DFT results

HSE06-D3(BJ)//r2SCAN+rVV10 run on H-covered Si(001)-2×1 with unrebonded SB steps, reaction AsH3(g) + H* → AsH2* + H2(g) (exchange with a surface group; the two bonds swap partners) at a surface Si atom at a step's edge, lateral cell area of 4.73 nm² (remark: not checked against measurements) finished: adsorption energy before reaction (negative if bound) = -0.33 eV, E_rxn (separated products vs. separated reactants) = -0.44 eV, reaction energy to the adsorbed product state, referenced to the separated reactants, before desorption = -0.48 eV, desorption energy of the gas-phase product = 0.05 eV
rev-vdW-DF2//r2SCAN+rVV10 run on amorphous SiO₂ surface with 1.4 free OH/nm², etch step (*O)3SiF + HF(g) → (*O)2SiF2 + *OH (HF breaking the Si-O back bond), fourfold-coordinated Si, initially 1.58 Å from F and 1.62/1.64/1.66 Å from its O neighbors, 1.66 Å bond dissociates, 1.45 nm² simulation cell (remark: not checked against measurements; one patch of a glass that a learned potential made; one site of one small amorphous model; the surface is metastable, as it has a lower form) finished: reactant adsorption energy (negative if bound) = -0.41 eV, energy of the product state with respect to the non-interacting reactants = -1.62 eV, energy of reaction from isolated reactants to product at the most favorable site sampled = -1.69 eV